First-principles data

Compound & Symmetry & System & Theory & Remark & Effective mass of electrons [m_0] & lab value \\
\hline
WMoTe4 & P-6m2 & - & DFT (PBE) & - & 0.46 & - \\
Ba3Ti2PbO9 & Cmmm, #65 & - & r2SCAN meta-GGA & doubtful & 0.47 & - \\
Pb2ZrHfO6 & R3m, #160 & +1.6% strain along the [0001] axis, no transverse cell relaxation & GLLB-SC & - & 0.41 & - \\
ZnH2O2 & - & 2D form & MS2 & - & 0.54 & - \\
HfZr3O8 & P-4m2 & - & r2SCAN meta-GGA & - & 0.86 & - \\
ordered K0.5Li0.5Se & P6_3/mmc, #194 & - & DFT (PBEsol) & - & 0.52 & - \\
LuInGaAlO6 & Cm, #8 & uniaxial strain ε = +2.4% along [010] & DFT (PBEsol) & - & 0.27 & - \\
PbCu2O2 & I41/amd & - & mBJ & - & 0.41 & - \\
In4Ga4SSe7 & Pm & - & PBEsol+D3(BJ) & - & 0.08 & - \\
GaInAlN3 & Imm2, #44 & - & DFT-LDA & doubtful & 0.29 & - \\
Ga4TeSeS2 & P3m1, #156 & -0.8% (0001) biaxial strain & vdW-DF2 & doubtful: the gap is so narrow that the bands may be inverted & 0.14 & - \\
ordered MgI0.25Br1.75 & Cm, #8 & - & DFT (PBEsol) & - & 0.27 & - \\
HfSnSi2O8 & I-4m2, #119 & - & DFT-LDA & - & 0.41 & - \\
GeS (germanium(II) sulfide) & Cmcm, #63 & - & rev-vdW-DF2 & - & 0.27 & - \\
anatase-type tin(IV) oxide & - & -1.5% (100) biaxial strain & DFT (PBE) & - & 0.23 & unstrained SnO2 (P42/mnm): electron mass = 0.3 m_e (density-of-states) \\
Cs4ZnPAs & R3m & - & revPBE+D3(BJ) & - & 0.29 & - \\